Computed values

| crystal | symmetry | theory | result |
|---|---|---|---|
| Cd2 Mg1 S1 Se1 Te1 | Cm, #8 | DFT-PBEsol | shear modulus (Hill average) 15.03 GPa; Young's modulus (Hill average) 40.90 GPa; Poisson's ratio (Hill average) 0.360; longitudinal speed of sound in a polycrystal 3.794 km/s; transverse speed of sound in a polycrystal 1.772 km/s |
| Ta1 W3 | Immm, #71 | EAM (force field) | shear modulus (Hill average) 130.2 GPa; Young's modulus (Hill average) 337.2 GPa; Poisson's ratio (Hill average) 0.295; longitudinal speed of sound in a polycrystal 4.898 km/s; transverse speed of sound in a polycrystal 2.642 km/s; elastic Debye temperature 346.3 K |
| Ca2 Pb1 Sr1 Te4 | P2/m, #10 | PET-MAD-S 1.6 (machine-learned potential) | shear modulus (Hill average) 23.55 GPa; Young's modulus (Hill average) 58.93 GPa; Poisson's ratio (Hill average) 0.251; longitudinal speed of sound in a polycrystal 3.637 km/s; transverse speed of sound in a polycrystal 2.096 km/s; elastic Debye temperature 213.3 K |
| Ga2Te5 (digallium pentatelluride) | I4/m, #87 | DFT-PBEsol | shear modulus (Hill average) 19.82 GPa; Young's modulus (Hill average) 46.15 GPa; elastic constant C11 50.38 GPa; elastic constant C12 2.22 GPa; elastic constant C13 9.52 GPa |